We ran LDA on a (0001) slab of Co3Fe2 in R-3m (film thickness 4.0 Å) and found that its total magnetic moment per atom is 2.11 Bohr magnetons per atom.

We ran PBEsol on PtPd3Co4 in Cm and found that its total magnetic moment per atom is 1.10 Bohr magnetons per atom.